Within r2SCAN, a Be contact on InP(110) is found to have an interface energy of 1.65 J/m^2.
the copper–ruthenium interface was studied in r2SCAN, where its interfacial energy equals 1.05 J/m^2 and its work of separation W<sub>sep</sub> equals 3.36 J/m^2.
TiGe2 on BP(001) was studied in r2SCAN, where its interface energy equals 1.20 J/m^2.
a Tb contact on InAs(100) was studied in r2SCAN, where its interface energy equals -2.96 J/m^2.
a Na contact on AlP(001) was studied in r2SCAN, where its interface energy equals 0.123 J/m^2.
Within r2SCAN, a K contact on Si(111) is found to have an interface energy of 0.431 J/m^2.
Within r2SCAN, Au/W is found to have an interfacial energy of 1.27 J/m^2 and a work of separation W<sub>sep</sub> of 3.15 J/m^2.
Within r2SCAN, a CaSi contact on CdSe(0001) is found to have an interface energy of -2.13 J/m^2.
ScSi on Ga2AsSb(001) was studied in r2SCAN, where its interface energy equals -0.728 J/m^2.
Within r2SCAN, ScSi on BeTe(110) is found to have an interface energy of 0.410 J/m^2.
Within r2SCAN, a Li contact on Ge(110) is found to have an interface energy of -1.75 J/m^2.
Within r2SCAN, a Pb contact on Ge(110) is found to have an interface energy of 0.650 J/m^2.
MoSi2 on In2AsP(110) was studied in r2SCAN, where its interface energy equals 1.86 J/m^2.
Within r2SCAN, RuO2 on Si(110) is found to have an interface energy of -5.55 J/m^2.
Within r2SCAN, a Sr contact on InAlP<sub>2</sub>(001) is found to have an interface energy of -2.17 J/m^2.
Cd on GaP(001) was studied in r2SCAN, where its interface energy equals 0.765 J/m^2.
Within r2SCAN, an IrGe contact on InGaAs<sub>2</sub>(001) is found to have an interface energy of 0.920 J/m^2.
Within r2SCAN, YAs on InAlP2(001) is found to have an interface energy of -0.269 J/m^2.
TiN on BeTe(001) was studied in r2SCAN, where its interface energy equals 1.40 J/m^2.
Within r2SCAN, Na on ZnTe(001) is found to have an interface energy of -2.25 J/m^2.
a V<sub>3</sub>Si contact on BeTe(110) was studied in r2SCAN, where its interface energy equals 1.37 J/m^2.
Ni2Si on ZnTe(001) was studied in r2SCAN, where its interface energy equals 1.62 J/m^2.
a Hf<sub>2</sub>Si contact on Si(110) was studied in r2SCAN, where its interface energy equals 1.07 J/m^2.
ZrGe on Si(110) was studied in r2SCAN, where its interface energy equals -0.193 J/m^2.
a BaSi<sub>6</sub> contact on Si(100) was studied in r2SCAN, where its interface energy equals 0.283 J/m^2.
Within r2SCAN, a PtSi contact on Si(100) is found to have an interface energy of 0.825 J/m^2.
Within r2SCAN, Lu on AlSb(110) is found to have an interface energy of -1.40 J/m^2.
a Lu contact on BeTe(001) was studied in r2SCAN, where its interface energy equals -1.23 J/m^2.
a Ni<sub>2</sub>Ge contact on CdS(0001) was studied in r2SCAN, where its interface energy equals 1.04 J/m^2.
PtSi on ZnS(110) was studied in r2SCAN, where its interface energy equals 0.969 J/m^2.
a NiGe contact on AlAs(001) was studied in r2SCAN, where its interface energy equals 1.37 J/m^2.
a Ti contact on ZnS(110) was studied in r2SCAN, where its interface energy equals -1.39 J/m^2.